The reaction Hf(NMe2)4 → C8H23HfN4* + H* (by C-H scission; Hf(NMe2)4 = tetrakis(dimethylamido)hafnium) at a full inhibitor layer of butylphosphonic acid (bound by BuPO3H2 → PC4H10O3* + ½ H2; 5.7 per nm²) on bare (0001) face of ruthenium (in-plane cell area 1.57 nm²) was studied in rev-vdW-DF2//r2SCAN+rVV10 (remark: not checked against measurements; a surface atom is drawn up, over an unknown barrier; from a constrained structure, not a true saddle; its electronic state is in doubt; the reference layer relaxed to a lower form), where its ΔE‡ relative to the separated reactants equals 8.36 eV, its transition-state energy relative to the adsorbed state equals 8.92 eV and its ΔE<sub>TS</sub>, inhibited minus uninhibited surface, each at its best site equals 11.19 eV.

The reaction O-H* + Mo(PhEt)2 → O-Mo(PhEt)(PhEt·H)* (Mo(PhEt)2 = bis(ethylbenzene)molybdenum) at a full inhibitor layer of butylphosphonic acid (bound by BuPO3H2 + OH* → PC4H10O3* + H2O; 3.4 per nm²), less one molecule per cell, on amorphous SiO2 with 4.1 OH per nm² (1.45 nm² cell) was studied in HSE06-D3(BJ)//r2SCAN+rVV10 (remark: not checked against measurements; a spectator ligand has slipped on or left its metal; an unconfirmed saddle; one patch of a glass that a learned potential made; the slab has a lower form), where its ΔE‡ relative to the separated reactants equals 2.30 eV, its transition-state energy relative to the adsorbed state equals 3.13 eV and its ΔE<sub>TS</sub>, inhibited minus uninhibited surface, each at its best site equals 2.39 eV.

The reaction N-H* + HfCp2Cl2 → N-Hf(C5H5)2Cl* + HCl (HfCp2Cl2 = dichlorobis(cyclopentadienyl)hafnium) at a full inhibitor layer of acetic acid (bound by AcOH + NH2* → C2H3O2* + NH3; 4.3 per nm²), less one molecule per cell, on amorphous Si<sub>3</sub>N<sub>4</sub>, surface groups: 4.3 NH<sub>2</sub>/nm² + 4.3 NH/nm² (in-plane cell area 1.16 nm²) was studied in rev-vdW-DF2//r2SCAN+rVV10 (remark: not checked against measurements; its edge-sharing tetrahedra may be unusually reactive; one patch of a glass that a learned potential made; the slab has a lower form), where its ΔE‡ relative to the separated reactants equals 2.15 eV, its transition-state energy relative to the adsorbed state equals 3.08 eV, its ΔE<sub>TS</sub>, inhibited minus uninhibited surface, each at its best site equals 2.10 eV and its overall reaction energy, separated reactants to separated products equals 1.07 eV.

The reaction [C11H19O2]* + Mo(CO)6 → [C11H19O2]Mo(CO)5* + CO at a full inhibitor layer of 2,2,6,6-tetramethyl-3,5-heptanedione (enol) (bound by Hthd + OH* → C11H19O2* + H2O; 1.8 per nm²), less one molecule per cell, on amorphous Al<sub>2</sub>O<sub>3</sub> surface with an OH density of 7.2 nm⁻² (in-plane cell area 1.11 nm²) was studied in optB88-vdW//r2SCAN+rVV10 (remark: not checked against measurements; one patch of a glass that a learned potential made; the slab has a lower form), where its ΔE‡ relative to the separated reactants equals 0.94 eV, its transition-state energy relative to the adsorbed state equals 1.83 eV, its final-state energy with products adsorbed, relative to reactants at infinite separation equals 0.36 eV and its overall reaction energy, separated reactants to separated products equals 0.63 eV.

The reaction [O]* + Hf(NMe2)4 → NMe2* + [O]Hf(NMe2)3 (Hf(NMe2)4 = tetrakis(dimethylamido)hafnium) at a full inhibitor layer of butanoic acid (bound by nPrCOOH → C4H7O* + O* + ½ H2; 4.0 per nm²) on bare (110) face of tungsten (in-plane cell area 1.48 nm²) was studied in rev-vdW-DF2//r2SCAN+rVV10 (remark: not checked against measurements; from a constrained structure, not a true saddle; the true top may be higher), where its ΔE‡ relative to the separated reactants equals 1.43 eV and its transition-state energy relative to the adsorbed state equals 2.21 eV.